Calculated properties

LDA run on wurtzite GaN alloyed with Mg and Ta at 25% and 12.5% of the cation sites, respectively, stress-free, one quasi-random Ga30Mg12Ta6N48 cell, uniform polarization reversal through the layered hexagonal structure (remark: the same calculation in r2SCAN+rVV10 missed its lab check; real films switch at far lower fields) finished: intrinsic coercive field from max. dE/dP along the path, forward switching = 20.8 MV/cm, intrinsic coercive field for backward switching, from the steepest slope of the energy path = 20.0 MV/cm
GGA-PBEsol run on wurtzite GaN alloyed with Ca and Nb at 4.17% and 2.08% of the cation sites, respectively, stress-free, one quasi-random Ga45Ca2NbN48 cell, uniform polarization reversal through the layered hexagonal structure (remark: the same calculation in r2SCAN+rVV10 missed its lab check; real films switch at far lower fields) finished: intrinsic coercive field from max. dE/dP along the path, forward switching = 35.3 MV/cm, intrinsic coercive field for backward switching, from the steepest slope of the energy path = 35.5 MV/cm